Simulation summary

orthorhombic ZnSiN₂, (110) slab by r²SCAN+rVV10 → ionization potential (IP) 5.06 eV
Ti₂Ru₄SnSi in P4/mmm, #123, (211) slab by DFT (r2SCAN) (remark: may be polar) → specific surface energy 2.67 J m-2
LiSrAl₂N₃ in P6₃/mmc, #194 by DD-RSH-CAM with spin-orbit coupling → calculated bandgap 1.72 eV
ScTi₅N₄ in P1̄, #2 by DFT (r2SCAN) → G 140 GPa, tensile modulus 339 GPa
LiReO₄ in P1̄, #2 by hybrid DFT (HSE06) → calculated bandgap 5.74 eV
CsLa₃Ir₃Si₁₀ in Pmmn, #59 by DFT (r2SCAN) → calculated density 6.79 g/cm³, ΔE vs. competing phases 45 meV/atom, E_coh per atom 5.50 eV/atom, electronic density of states at the Fermi level N(EF) 0.32 per eV per atom
Ba₂SrFe₂TiO₈ in P4/mmm, #123 by r²SCAN+U → ΔEf -2.75 eV/atom
NiIr11PtCdSn12Bi2 in P3m1 by DFT (r2SCAN) → atomic volume 20.2 Å³/atom
ZnInAsSe in Pmn2₁, #31 by DFT (r2SCAN) → calculated density 5.41 g/cm³, ΔE vs. competing phases 32 meV/atom, E_coh per atom 2.90 eV/atom
PbGe₂₄Si₁₁O₇₂ in P1, #1 by hybrid DFT (HSE06) → calculated bandgap 4.52 eV
Ni₉Sc₂O₁₂ in C2/m, #12 by r²SCAN+U (remark: the magnetic order is undecided) → maximum atomic magnetic moment μ_max 1.67 μB, saturation magnetic polarisation Js 0.31 T, lowest energy among non-FM spin configurations, referenced to FM -71 meV per magnetic atom
TlZr₂S₄ in P2₁/m, #11, (001) slab by DFT (r2SCAN) → specific surface energy 0.13 J m-2
Cs₃NaMg₄Te₄Cl₄ in P4̄3m, #215 by r²SCAN+rVV10 → atomic volume 36.0 Å³/atom
Cs₃Al₁₁O₁₈ in P2₁/m, #11 by r²SCAN+rVV10 → ΔEf -3.13 eV/atom
AlB₃C₃ in P6₃22, #182 by DFT (r2SCAN) → G 118 GPa, tensile modulus 294 GPa
La₄GeN₃ in P2₁/m, #11, (103) slab by DFT (r2SCAN) → non-dissociative NH₃ adsorption energy with the r2SCAN functional -0.95 eV
CaAlTaO5 in P21/c, (110) surface, against: SiC by band alignment (HSE06, as a correction to r²SCAN) → HSE06 limiting barrier height for carriers from cubic SiC at the most stable facet 1.16 eV
KCa₄P₂I₃ in R3̄m, #166 by DFT (r2SCAN) → atomic volume 31.8 Å³/atom
Mg₂Te₃O₈ in C2/c, #15 by DFT (r2SCAN) → magnetization M 0.00 μ_B/atom
Rh3GaAs2 in Pnma by hybrid DFT (HSE06) → calculated bandgap 0.00 eV
Zn₂Ge₂As₃P in C2, #5 by DFT (r2SCAN) → calculated density 5.06 g/cm³, ΔE vs. competing phases 3 meV/atom, E_coh per atom 3.08 eV/atom
NiRh₂ in P6₃/mmc, #194 by DFT (r2SCAN) → ΔEf 0.07 eV/atom
Cs₂MgSe₂ in Ibam, #72 by r²SCAN+rVV10 → atomic volume 36.6 Å³/atom
Sr₃Al₂O₅F₂ in I4/mmm, #139 by hybrid DFT (HSE06) → calculated min. direct gap 5.94 eV, calculated band gap in the presence of spin-orbit coupling 5.04 eV, calculated density 4.84 g/cm³, ΔE vs. competing phases 60 meV/atom
La₃Ta₃N₈ in P2₁/c, #14, (010) slab by DFT (r2SCAN) → specific surface energy 1.27 J m-2
Y4InTe3 in Pm-3m by DFT (r2SCAN) → G 32 GPa, tensile modulus 82 GPa
Na2CaCl4 in Pbam, (100) surface by DFT (r2SCAN) → specific surface energy 0.26 J m-2
Cr₈O₂₁ in P1̄, #2 by r²SCAN+U → maximum atomic magnetic moment μ_max 2.27 μB, saturation magnetic polarisation Js 0.00 T, lowest energy among non-FM spin configurations, referenced to FM -15 meV per magnetic atom
PbCo₇F₁₆ in I422, #97 by r²SCAN+U → magnetization M 0.12 μ_B/atom
Ca₃Zn₃W₂O₁₂ in Ia3̄d, #230 by DFT (r2SCAN) → calculated density 5.92 g/cm³, ΔE vs. competing phases 11 meV/atom, E_coh per atom 5.57 eV/atom
Ac₂MgHfSe₆ in P2₁/c, #14, (101̄) slab by r²SCAN+rVV10 → specific surface energy 0.77 J m-2
TaMnCoAl in F-43m by DFT (r2SCAN) → ΔEf -0.31 eV/atom